Calculated properties

Within BEEF-vdW, InAlPAs (space group Pmm2) (-3.6% biaxial strain in the (010) plane, other dimensions held) is found to have a strain energy of 33.02 meV/atom and an average in-plane stress (σ_xx + σ_yy)/2 (tensile > 0) of -6.304 GPa.
hexagonal Ti₅In (space group No. 189) (+1% biaxial strain in the (0001) plane, other dimensions held) was studied in SevenNet-l3i5 (machine-learned potential), where its strain energy equals 2.481 meV/atom and its average in-plane stress (σ_xx + σ_yy)/2 (tensile > 0) equals 2.177 GPa.
Within r2SCAN meta-GGA, rhombohedral LuInSe₂ (space group No. 160) (+1% biaxial strain in the (0001) plane, other dimensions held) is found to have a strain energy of 1.595 meV/atom and an average in-plane stress (σ_xx + σ_yy)/2 (tensile > 0) of 0.922 GPa.
Within r2SCAN meta-GGA, monoclinic ordered Mg₀.₅Cd₀.₅S₀.₂₅Te₀.₇₅ (space group No. 8) (-3.6% biaxial strain in the (001) plane) is found to have a strain energy of 14.29 meV/atom and an average in-plane stress (σ_xx + σ_yy)/2 (tensile > 0) of -2.037 GPa.
Zn6S3Se2Te (space group P3m1) (-0.75% biaxial strain in the (0001) plane) was studied in DFT-LDA, where its strain energy equals 1.098 meV/atom and its average in-plane stress (σ_xx + σ_yy)/2 (tensile > 0) equals -1.123 GPa.
monoclinic In₄AlGaP₂As₄ (space group No. 8) (+1.5% biaxial strain in the (001) plane, other dimensions held) was studied in PET-MAD-S 1.6+D3(BJ) (machine-learned potential), where its strain energy equals 5.357 meV/atom and its average in-plane stress (σ_xx + σ_yy)/2 (tensile > 0) equals 2.192 GPa.
Within PET-OMAD-S (machine-learned potential), beta1-Cu₃Al (+2% uniaxial strain along [001]) is found to have a strain energy of 0.069 meV/atom and a uniaxial stress (tension positive) of 0.052 GPa.
Within r2SCAN meta-GGA, orthorhombic Ca₂SnSe₂S (space group No. 44) (+1.5% biaxial strain in the (001) plane) is found to have a strain energy of 3.768 meV/atom and an average in-plane stress (σ_xx + σ_yy)/2 (tensile > 0) of 1.533 GPa.